DFT results

[r2SCAN] diamond-cubic germanium (Fd-3m, No. 227), substitutional Bi dopant, in the q = +1 charge state: off-center displacement of Bi = 0.00 Å